Computed values

- Ba$_2$ZnO$_3$ (Immm, orthorhombic), +2% strain applied along the [100] axis: GLLB-SC m$_e$* 0.49 mₑ
- SrPbTeO$_6$ (P312, trigonal): mTASK m$_e$* 0.63 mₑ
- AcCuF6 (R-3m): PBEsol (remark: not the ground state) m$_e$* 1.16 mₑ
- BeCdHgSe$_3$ (P3m1, trigonal), (0001) in-plane biaxial strain of +0.5%: HSE06 m$_e$* 0.11 mₑ
- Pb$_2$ScBiO$_6$ (R$\bar{3}$, rhombohedral), -0.75% strain applied along the [0001] axis: HSE06 m$_e$* 0.53 mₑ
- sodium cyanide (R3m, rhombohedral): PBEsol m$_e$* 1.03 mₑ
- Mo$_2$S$_2$SeTe, free-standing 2D crystal, both in-plane lattice constants changed by +1.6%: MGGAC m$_e$* 0.49 mₑ
- B8 barium monoxide, biaxially strained by -3% in the (10$\bar{1}$0) plane, cell otherwise fixed: PBEsol (remark: doubtful) m$_e$* 0.50 mₑ [experiment: unstrained BaO (phase not stated): electron mass = 0.59 m_e (600 K, Hall mobility)]
- Rb$_2$MnBr$_4$ (Fmmm, orthorhombic), -1% strain applied along the [001] axis: PBEsol (remark: doubtful) m$_e$* 4.71 mₑ
- hcp Ar (P63/mmc), at 1 GPa: HSE06+D3 m$_e$* 0.54 mₑ [experiment: Ar (solid, Fm-3m) at ambient pressure: electron mass = 0.5 m_e (from Wannier series of Xe impurity, impurity exciton spectra)]
- W2MoS5Te (P3m1): GFN1-xTB (tight binding) (remark: doubtful: it relaxed to a cell whose proportions differ from the given one's by over 8%) m$_e$* 0.88 mₑ
- Ca4SnSiO8 (Cmmm): PBEsol m$_e$* 0.42 mₑ
- MgCd3S2Se2 (Fmm2): PBEsol m$_e$* 0.13 mₑ
- Al2Br5Cl (Pm): PBEsol+D3(BJ) m$_e$* 0.61 mₑ
- Ga$_3$N$_2$As (R32, rhombohedral): r2SCAN+rVV10 m$_e$* 0.23 mₑ
- In$_2$CS (I$\bar{4}$2d, tetragonal): LDA m$_e$* 0.08 mₑ
- MgSiO3 post-perovskite (Cmcm), +2.4% uniaxial strain along [100]: r2SCAN m$_e$* 0.38 mₑ
- CuBiO$_2$ (Pma2, orthorhombic): LDA (remark: doubtful) m$_e$* 0.55 mₑ
- LiAgPb$_2$Cl$_6$ (R3, rhombohedral): MS1 m$_e$* 1.40 mₑ
- SnZnS$_2$ (P6$_3$mc, hexagonal), keeping the SnZnSe$_2$ lattice: vdW-DF-cx m$_e$* 0.46 mₑ
- C12H16NiO2S8 (P-1), at 2 GPa: OFR2 (remark: doubtful) m$_e$* 2.12 mₑ
- Li$_2$RaSiSe$_4$ (I$\bar{4}$2m, tetragonal): MS0 m$_e$* 0.42 mₑ
- C$_{16}$H$_{11}$IO (P1, triclinic), at 1 GPa: LDA m$_e$* 2.49 mₑ
- mercurous azide (P2$_1$/c, monoclinic), at 0.5 GPa: r2SCAN+D3(BJ) m$_e$* 1.51 mₑ
- Pb2ZrSnO6 (Pmm2), +1% biaxial strain in the (001) plane: WC m$_e$* 0.34 mₑ
- cinnabar (mercuric sulfide) (P3$_2$21, trigonal): optPBE-vdW m$_e$* 0.73 mₑ [experiment: HgS (zinc blende, F-43m): electron mass = 0.05 m_e]
- KYS$_2$ (R$\bar{3}$m, rhombohedral), keeping the KLaS$_2$ lattice: HSE06 m$_e$* 0.67 mₑ
- Sr$_2$ZrHfO$_6$ (Fm$\bar{3}$m, cubic): r2SCAN+rVV10 m$_e$* 0.50 mₑ
- HfTi7N8O4 (Imm2): mTASK (remark: doubtful) m$_e$* 0.33 mₑ
- Cs$_2$TlAlCl$_6$ (Fm$\bar{3}$m, cubic), (111) in-plane biaxial strain of -0.75%: HSE06 (remark: doubtful) m$_e$* 0.44 mₑ
- InGa$_2$Al$_3$As$_6$ (P3m1, trigonal): HSE06 m$_e$* 0.17 mₑ
- Al8P7As (Fmm2), on the lattice of Ga8P7As: PBEsol m$_e$* 0.31 mₑ